1. Pd3Pt3Ga2 (No. 69): PBE (remark: doubtful: the cell and its end members may not have kept one structure) energy of mixing from Pt3Ga and Pd3Ga in the Pm-3m structure -2.728 meV/atom